1. WGe2 [I4/mmm], -2% biaxial strain in the (001) plane: PBEsol mean density of states in a window of roughly ±0.2 eV centred on E_F 0.308 states/eV per atom, average band velocity magnitude at E_F 4.996 10⁵ m/s, elastic strain energy 16.78 meV per atom, mean in-plane stress σ_∥ (positive = tensile) -9.268 GPa
2. MgSbS2Br [C2/m]: PBEsol lowest q = 0 optical phonon frequency ν_opt (minus sign if imaginary) 45.77 cm-1, average ε_∞ 7.544, n_avg (long-wavelength limit, mean over directions) 2.747